{"compound": "Cs2Rb3LiI6 (cesium rubidium lithium iodide)", "space_group": "C2/m, No. 12", "method": "r2SCAN+rVV10", "magnitude of e²qQ/h at the Li site [MHz]": 0.060, "highest pure quadrupole resonance frequency of lithium [MHz]": 0.030}
{"compound": "AgNiInF6 (silver nickel indium fluoride)", "space_group": "P-31c, No. 163", "method": "r2SCAN+U", "effective hole mass parallel to the ab plane [m_0]": 11, "mh* along c [m_0]": 7.0}
{"compound": "CaSn2F6 (calcium tin fluoride)", "space_group": "P-1, No. 2", "method": "r2SCAN+rVV10", "elastic stiffness constant C45 [GPa]": -2.4, "elastic stiffness constant C46 [GPa]": -3.3, "elastic stiffness constant C56 [GPa]": -0.3}
{"compound": "intermetallic V6CrFe5", "space_group": "Immm, No. 71", "method": "r2SCAN", "magnetic moment per atom [Bohr magnetons per atom]": 0.29}
{"compound": "Hf6MnP2 (hafnium manganese phosphide)", "space_group": "P-62m, No. 189", "method": "r2SCAN", "5d-projected electron count per Hf site in the occupied bands": 3.1, "occupied Hf 5d band center relative to the Fermi level [eV]": -2.13, "3d-projected electron count per Mn site in the occupied bands": 5.8, "occupied Mn 3d band center relative to the Fermi level [eV]": -2.35, "3p-projected electron count per P site in the occupied bands": 3.8, "occupied P 3p band center relative to the Fermi level [eV]": -4.24}
{"compound": "intermetallic Cu2ZnGa", "space_group": "Fm-3m, No. 225", "method": "r2SCAN", "real part of the dielectric function at 633 nm": -3.9, "optical dielectric constant (imaginary part, 633 nm)": 29}
{"compound": "Cu2Fe3Sb(PO4)6", "space_group": "P1", "method": "r2SCAN+U", "hull distance [meV per atom]": 40, "crystal density [g/cc]": 3.75, "energy of formation including the spin-orbit interaction [eV per atom]": -2.043}
{"compound": "YZn3As3 (yttrium zinc arsenide)", "space_group": "P63/mmc, No. 194", "method": "HSE06", "theoretical Eg^dir [eV]": 1.40, "theoretical Eg (with SOC) [eV]": 0.61}
{"compound": "V2AgAsO8", "space_group": "P-3m1, No. 164", "method": "r2SCAN", "band gap pressure coefficient [meV/GPa]": -66.2, "theoretical slope of Eg versus the natural logarithm of volume [eV]": 4.10, "theoretical derivative of the smallest direct gap with respect to ln V [eV]": 3.91, "modulus of hydrostatic compression [GPa]": 61.9}
{"compound": "intermetallic CaNiRh2Ga4", "space_group": "R-3m, No. 166", "method": "r2SCAN", "interband contribution to ε2 at 3 eV": 8.5, "interband contribution to ε2 at 5 eV": 6.4}
{"compound": "intermetallic Y2Ga3", "space_group": "Fdd2, No. 43", "method": "r2SCAN", "volume [A^3/atom]": 21.4}
{"compound": "full-Heusler SnTiCo2", "method": "r2SCAN", "reflectance dip wavelength [nm]": 400, "reflectance at the dip [%]": 51}
{"compound": "yttrium dititanate", "space_group": "Cmc21, No. 36", "method": "r2SCAN", "elastic stiffness constant C44 [GPa]": 19.3, "elastic stiffness constant C55 [GPa]": 103, "elastic stiffness constant C66 [GPa]": 65.0}
{"compound": "ZnBeSe2 (zinc beryllium selenide)", "space_group": "Pna21, No. 33", "method": "r2SCAN", "splitting of the top two valence bands [eV]": 0.00}
{"compound": "intermetallic BaSr2CaIn4", "space_group": "R-3m, No. 166", "method": "r2SCAN", "average interband contribution to Im(ε) in the 800–2500 nm range": 23}
{"compound": "intermetallic CoIrGaAl", "space_group": "F-43m, No. 216", "method": "r2SCAN", "volume [A^3/atom]": 12.8}
{"compound": "C8H18Si2", "space_group": "P21/c, No. 14", "method": "r2SCAN+rVV10", "ΔHf [eV per atom]": -0.15}
{"compound": "YOF", "space_group": "Pnma", "method": "r2SCAN", "effective electron mass in the b direction [m_0]": 0.48, "effective electron mass in the c direction [m_0]": 0.58, "electron mass parallel to the a-axis [m_0]": 0.70}
{"compound": "La8Ir3Au3N", "space_group": "R-3m", "method": "r2SCAN", "volume-normalised absorption cross-section of a small spherical particle in water over 400–700 nm [μm²/μm³]": 20, "volume-normalised absorption cross-section of a small spherical particle in water over 700–1350 nm [μm²/μm³]": 7.7}
{"compound": "C16H14CdN4O2Se2", "space_group": "P21/c, No. 14", "method": "r2SCAN+rVV10", "Pugh's ratio B/G": 2.29, "longitudinal sound velocity vL [km s⁻¹]": 2.97, "S-wave velocity VS [km s⁻¹]": 1.56, "Debye velocity [km s⁻¹]": 1.74, "Debye characteristic temperature [K]": 230, "minimum lattice thermal conductivity [W/mK]": 0.66}
{"compound": "Li2CaHfF8 (lithium calcium hafnium fluoride)", "space_group": "I-4, No. 82", "method": "r2SCAN", "ΔHf [eV per atom]": -3.86}
{"compound": "K2Li2USe4 (potassium lithium uranium selenide)", "space_group": "C2/m, No. 12", "method": "r2SCAN+rVV10", "fully spin-polarised energy range at the top of the valence band [eV]": 1.35, "E_CBM(opposite spin) − E_CBM [eV]": 0.88}
{"compound": "Cs3ThNp2Se6 (cesium thorium neptunium selenide)", "space_group": "C2/m, No. 12", "method": "r2SCAN+rVV10", "5f-projected electron count per Np site in the occupied bands": 4.1, "occupied Np 5f band center relative to the Fermi level [eV]": -1.82, "4p-projected electron count per Se site in the occupied bands": 4.7, "occupied Se 4p band center relative to the Fermi level [eV]": -3.99}
{"compound": "SrIn4Ga3", "space_group": "P4/mmm", "method": "r2SCAN", "5s-projected electron count per In site in the occupied bands": 1.1, "occupied In 5s band center relative to the Fermi level [eV]": -5.57, "5p-projected electron count per In site in the occupied bands": 1.9, "occupied In 5p band center relative to the Fermi level [eV]": -3.72, "4s-projected electron count per Ga site in the occupied bands": 1.1, "occupied Ga 4s band center relative to the Fermi level [eV]": -6.77}